SrPdSi2 [Cmcm] by DFT (LDA) (remark: doubtful: it includes the strain energy of another functional's geometry) -> energy of formation -0.71 eV per atom
Fe2MnPd [Fm-3m] by RPA@PBEsol (remark: doubtful: it includes the strain energy of another functional's geometry) -> energy of formation 0.04 eV per atom